Computed values

Task: estimate the PBEsol on HSE06 geometries result for Ir substituting for In (IrIn) in bixbyite indium(III) oxide (#206) (charge +3, spin 3/2, on the In site with 6 O at a mean 2.18 Å, about S6 symmetry, nucleus: In with 6 O at 2.09 to 2.38 Å, 3.4 Å from the atom with the most spin, mean of 6 alike) (remark: the sign means little, as η is near 1).
Answer: quadrupole coupling eQVzz/h of ¹¹⁵In 191 MHz